* monoclinic ZrO2 in P21/c, F on O's site next to F on O's site, charge +1, spin 1/2, on the O site with 3 Zr at a mean 2.09 Å and the O site with 3 Zr at a mean 2.09 Å, about C1 symmetry, nucleus: Zr with 7 O at 2.07 to 2.27 Å, 3.28 Å from the atom with the most spin: DD-PBE0 on HSE06 geometries (remark: hardly checked against measurements for such a metal; the orbital term is left out, and may be large; the isotropic part lacks core polarization) ⁹¹Zr anisotropic hyperfine coupling constant b (A∥ = a + 2b) -4.51 MHz
* HfO4Zr in Pc, #7, Mg–W complex (Mg_Hf–W_Hf), polar orthorhombic phase, Hf and Zr in alternate (001) planes, charge -2, spin 1, about C1 symmetry, nucleus: Zr with 7 O at 2.07 to 2.31 Å, 3.4 Å from the atom with the most spin: PBEsol on HSE06 geometries (remark: hardly checked against measurements for such a metal; the isotropic part lacks core polarization) ⁹¹Zr anisotropic hyperfine coupling constant b (A∥ = a + 2b) -0.58 MHz